Calculated properties

In3GaSb4 (P-4m2) / PET-OMAD-S (machine-learned potential) / elastic stiffness coefficient c44: 27.84 GPa / Hill-averaged Poisson ratio: 0.291 / Vickers hardness predicted by an empirical model: 3.064 GPa / vL (polycrystal): 3.485 km/s / transverse sound velocity vt of the polycrystalline aggregate: 1.893 km/s / Debye temperature from elastic constants: 196.0 K
MoWTaNb (Pmmm, no. 47) / rSCAN / volume: 16.7 A^3/atom
Na3TeF (Pm-3m, no. 221), P = 2 GPa / HSE06 / computed energy gap: 3.47 eV
PdAu2In (P4/mmm) / r2SCAN / volume: 17.4 A^3/atom
ordered Si0.5Ge0.5O2 (Cc, no. 9) / PET-OMat-S (machine-learned potential) / maximum phonon frequency at Γ (simulation cell): 1074 cm⁻¹ / E_mix (ref. GeO2 and SiO2, both Ama2): 14.25 meV/atom
TaHf2N2 (R-3m, no. 166) / HSE06 / computed energy gap: 0.00 eV
NiRu5 (P-6m2, no. 187) / HISS+SOC / electronic density of states near the Fermi level (within about 0.2 eV): 0.663 states/eV per atom
Al4P3As (Amm2) / PET-MAD-S 1.6 (machine-learned potential) / enthalpy of formation: -0.70 eV/atom